First-principles data

compound, symmetry, case, theory, remark, result
amorphous indium gallium zinc oxide with an atomic ratio of In:Ga:Zn = 1:3:6, -, "O atom (neighbours Ga at 1.85 Å (which has 4 O), Zn at 1.97 Å (5 O), Zn at 1.99 Å (4 O), Zn at 2.19 Å (5 O); 2.39 Å from the defect) at interstitial H (charge 0; as H on metal; nearest metals Zn at 1.8 Å, Zn at 2.4 Å, Ga at 2.7 Å, Ga at 2.8 Å and In at 3.3 Å)", HSE06 on r2SCAN geometries, a learned potential made the glass; the structure isn't a minimum in HSE06; this form is never the stable one in HSE06, s-orbital spin population in the atom's PAW sphere 0.006 electrons; np↑ − np↓ within the atomic PAW sphere 0.089 electrons
surface step MoH* + H* → Mo* + H2* over Si-terminated Mo3Si(110), -, -, RPBE//rev-vdW-DF2, "the saddle is only one stage's, and another may be higher; DFT didn't follow the whole path", Ea relative to separately adsorbed reactants 0.74 eV
the gas-phase dissociative electron attachment e⁻ + PdS → Pd + S⁻, -, -, r2SCAN-D4//ωB97X-D3(BJ), not checked against measurements, thermodynamic threshold energy at 0 K 1.20 eV
amorphous Al2O3 with 7.2 OH per nm², -, "C atom (bonded to 3 H and C; one of 3 alike) of intact adsorbed tBuOH, coverage 0.90 per nm²", HSE06 ΔSCF on r2SCAN+rVV10 geometries, "one small patch, and a learned potential made the glass; the surface is metastable, as it has a lower form", BE(C 1s) relative to E_vac of the surface prior to adsorption (single-line experimental calibration) 290.78 eV
"native oxide of Co metal (wurtzite CoO(0001) model, 5.7 bridging OH groups per nm²)", -, "reaction Ru(tmm)(CO)3 → Ru(tmm)(CO)2* + CO (Ru(tmm)(CO)3 = tricarbonyl(trimethylenemethane)ruthenium), cell footprint 1.40 nm²", rev-vdW-DF2//r2SCAN+rVV10, r2SCAN+rVV10 missed its lab check on barriers; a lower path may exist; this method nearly closes the oxide's gap, "Ea from the adsorbed state 1.34 eV; transition-state level, with the zero of energy at the separated reactants 0.91 eV"
AlTi2N MAX phase, -, after r2SCAN structural relaxation, DFT-HSE06, -, "ρ₀λ product along a (constant mean free path approximation) 14.0 ×10⁻¹⁶ Ω m²; resistivity–mean free path product for transport along c, constant-λ approximation 14.5 ×10⁻¹⁶ Ω m²; ρλ product (constant mean free path, from the direction-averaged conductivity) 14.2 ×10⁻¹⁶ Ω m²"
C in place of one Si atom in the top plane of the Si-terminated PtSi(011) surface, -, axes b < a < c, r2SCAN+rVV10 on rescaled rev-vdW-DF2 geometries, "the same calculation in rev-vdW-DF2 missed its lab check on pure metals; metastable, as the impurity lies lower away from the site", formation energy of substitutional C at the Si site with respect to CH4(g) − 2 H2(g) and Si(s) 5.02 eV; ΔE_seg (this site minus the equivalent site at 5.1 Å depth) -0.16 eV
BBr⁺ formation from gas-phase BBr2 (e⁻ + BBr2 → BBr⁺ + Br + 2e⁻), -, -, PBE0-D3(BJ)//ωB97X-D3(BJ), not checked against measurements, thermodynamic threshold energy at 0 K 12.55 eV
surface reaction CF(a) → C(a) + F(a) on the Ir(211) facet, -, -, optB88-vdW//rev-vdW-DF2, not checked against measurements, ΔrE for separately adsorbed species -0.21 eV
Ruddlesden-Popper Sr2TiO4 supercell (4 f.u.) in which Ba replaces 1 of the Sr atoms, -, "unstressed P4mm phase, ideal Ruddlesden-Popper setting with a ≤ b", DFT-PBEsol, not checked against measurements, unit-cell edge length a 3.887 Å; length of lattice vector b 3.887 Å; unit cell parameter c 12.593 Å; cell volume divided by the number of formula units 95.13 Å³; mean interoctahedral B–X–B bond angle 179.2 degrees
gas-phase reaction InH2(NCO) → InH + HNCO, -, -, PBE0-D3(BJ), -, "magnitude of the imaginary vibrational frequency at the first-order saddle point 1253 1/cm; r‡(In···H), breaking 1.764 Å; r‡(In···N), breaking 2.351 Å; forming N-H bond length in the transition state 1.526 Å"
Co, Fm-3m, "free-standing 0.61 nm diameter [110] nanowire, 7 atoms per repeat, 300 K, current along the wire", r2SCAN on rescaled PBEsol geometries, not checked against measurements; a lower magnetic state may have been missed, conductance in the ballistic limit 5.48 G₀; Sharvin conductance per unit cross section GSh/A 1.39 ×10¹⁵ S/m²; area-normalized ballistic conductance relative to bulk 1.07; σ/σ_bulk in the constant relaxation time approximation with τ = τ_bulk 1.09; relative contribution of the majority spin channel to the total ballistic conductance 55 %
Ti(C2H5)(CH3)Cl2* → Ti(C2H4)(CH3)Cl2* + H* on the Al-terminated Al3Ti(110) surface, -, -, rev-vdW-DF2, further bonds break past the saddle, d(C–H) at the transition state for the bond being cleaved 1.58 Å; magnitude of the imaginary frequency at the transition state in the rigid-slab approximation 492 1/cm; net Bader charge of the adsorbate at the transition state -1.52 e; ZPE difference between transition state and initial state -0.12 eV
adsorbed CCHC on Rh(211), -, -, rev-vdW-DF2, -, "shortest interfacial C–Rh bond, adsorbate C to surface Rh 1.95 Å; largest C-C bond length inside the adsorbate 1.46 Å; C–H bond length in the adsorbate 1.10 Å"
hydroxylated MgO(111) surface with 13.1 bridging OH groups per nm², -, "Ti atom (bonded to 4 Cl, and to O of the surface) of intact adsorbed TiCl4, surface coverage 1.09 nm⁻²", r2SCAN on r2SCAN+rVV10 geometries, a bond of the surface opens, Bader atomic charge q(Ti) in the electronic ground state 2.10 e
electron-impact cracking of ZnCl(OCH2CF3) gas to ZnCl⁺ + OCH2CF3 + 2e⁻, -, -, r2SCAN-D4//ωB97X-D3(BJ), not checked against measurements, thermodynamic threshold energy at 0 K 12.68 eV